DFT results

Compound	Symmetry	Case	Functional	Remark	K0 [GPa]
V-Cu-Co compound V5CuCo4	P4/mmm	-	PET-OMat-S (machine-learned potential)	-	193
MgNi2Cl6 (magnesium nickel chloride)	C2/m	-	rVV10	-	29
Cr4MgGa	P4/nmm	on the lattice of Cr4AlGa	PET-OMat-S (machine-learned potential)	-	173
SnMgAs2O8	C2/m	-	MACE-MPA-0+D3(BJ) (machine-learned potential)	-	73
AlB3N2P2	Pmm2	-	PET-MAD-S 1.6 (machine-learned potential)	-	137
Al3PAs2	P-3m1	-	DFT (r2SCAN)	-	97
OsPd8	I4/mmm	-	DFT (r2SCAN)	-	197
ordered Mg0.25Cd0.5Hg0.25Te	P3m1	-	DFT-PBEsol	-	40
Co-Pt-Pd compound CoPtPd2	I-4m2	-	EAM (force field)	-	249
ordered Hf0.5Zr0.5Ni2	F-43m	-	DFT-PBEsol	-	191
PbSrAsBr	R3m	-	rev-vdW-DF2	-	27
Fe-Rh-Co compound FeRhCo2	P4/mmm	-	DFT (r2SCAN)	-	198
V-W-Mn compound VWMn4	P-3m1	-	MACE-MPA-0 (machine-learned potential)	-	218
CoPdSi2 (cobalt palladium silicide)	P2_1	-	MACE-MPA-0 (machine-learned potential)	-	197
Pd5PbAs (palladium lead arsenide)	P4/mmm	-	PET-MAD-S 1.6 (machine-learned potential)	-	127
Mn-Ga-Al compound MnGa2Al6	P-62m	-	PET-OMat-S (machine-learned potential)	-	85
VInO3 (vanadium indium oxide)	P6_3/mmc	-	MACE-MPA-0 (machine-learned potential)	-	157
Cr4Sn	I4/m	-	DFT-PBEsol	-	226
In2AlN2P	P3m1	-	PET-OMAD-S (machine-learned potential)	-	109
ordered Ba0.5Sr0.5SeO4	P-3m1	-	DFT (r2SCAN)	-	49
Ta3MnO8 (tantalum manganese oxide)	Cm	-	PET-OMat-S (machine-learned potential)	not the ground state	165
Lu4Co2NiZn	R-3m	on the lattice of Sc4Co2NiZn	DFT (r2SCAN)	-	159
Ag-Co-Pt-Al compound Ag2Co2PtAl5	C2/m	-	PET-OMat-S (machine-learned potential)	-	133
SrLiSb (strontium lithium antimonide)	P6_3/mmc	-	WC	-	37
TiNbS	P4/nmm	-	GFN1-xTB (tight binding)	doubtful: it relaxed to a cell whose proportions differ from the given one's by over 8%	105
Ga3AlAsBi3	Pmm2	on the lattice of Ga3AlPBi3	DFT (r2SCAN)	-	55
3R-calcium digermanide	R-3m	-	DFT-PBEsol	-	55
Fe-Pt-Ni compound Fe3Pt2Ni5	P3m1	-	EAM (force field)	-	158
HgBeSiSe4	I-4	-	DFT (r2SCAN)	-	46
LiAgWO4 (lithium silver tungsten oxide)	I-4	-	DFT-PBEsol	-	39
Pd-Cu-Sn compound Pd2CuSn	Pmma	-	PET-MAD-S 1.6 (machine-learned potential)	-	126
ordered AlP0.2As0.4Sb0.4	I-4m2	-	PET-OMAD-S+D3(BJ) (machine-learned potential)	-	67